Calculated properties

monoclinic Ag₃In₈Ga (space group C2) by r2SCAN => density 7.77 g/cm³, energy above competing phases 8 meV/atom, cohesive energy 2.60 eV/atom, states at Fermi level 0.31 per eV per atom